## hydroxylated α-cristobalite SiO2(101) with 4.9 single silanols per nm², reaction O-Sb(OEt)2* + H2O → O-Sb(OH)(OEt)* + EtOH (co-reactant's ligand exchange; following O-H* + Sb(OEt)3 → O-Sb(OEt)2* + EtOH; the grafted Sb is bonded to one O of the surface), 1.63 nm² cell
ωB97M-V//r2SCAN+rVV10 with a CCSD(T) cluster correction results
remark: r2SCAN+rVV10 missed its lab check on barriers
ΔE‡ (from the adsorbed state): 1.03 eV
E_TS relative to separated reactants: 0.32 eV
reverse activation energy from the adsorbed products: 0.10 eV
overall reaction barrier, maximum energy rise from any state to a subsequent state, including product desorption: 1.03 eV